Simulation summary

- β-Ti3Au [Pm-3n], Mo substituting for Au, 1 in 8: r2SCAN+SOC substitutional energy 2.01 eV
- monoclinic Cd$_2$HgZnS$_4$ [No. 6], sulfur-site phosphorus (P$_\text{S}$) (next to 3 Cd and 1 Zn), 6.25% P-doped: DFT-PBEsol calculated largest gap near E$_F$ 0.644 eV, calculated energy of the lowest unoccupied state relative to the highest occupied state 0.000 eV
- Si4GeSn3 [P3m1], neutral Ge-on-Si antisite (site 2 of 4), 32-atom cell, from the pure elements: DFT-PBEsol formation enthalpy -0.12 eV
- Ca2Pd3Sb [P63/mmc]: PET-OMat-S (machine-learned potential) mean atomic volume 20.6 Å3/atom